compound, symmetry, method, color coordinate L*, a* value, color parameter b*, chroma (C*ab)
SnPdAg₂, F4̄3m, r²SCAN, 66, 37, -11, 39